Simulation summary

With r²SCAN, we obtain for an O atom (bonded to 2 In and 1 Ga; 3.57 Å from the defect) at interstitial H (charge -1; as H on metal; nearest metals In at 1.7 Å, Ga at 2.8 Å, Ga at 3.5 Å and Zn at 3.7 Å) in amorphous InGaZnO4 of low density (4.75 g/cm³) (remark: not checked against measurements; a learned potential made the glass; usually not the lowest form at this charge; without the cell's charged background, about 0.2 eV higher per unit of positive charge; with the core hole its sign may differ) an initial-state O 1s binding-energy shift (relative to its element's mean in the defect-free film) of -0.17 eV and an initial-state O 1s binding-energy shift (relative to the same atom without the defect) of -0.26 eV.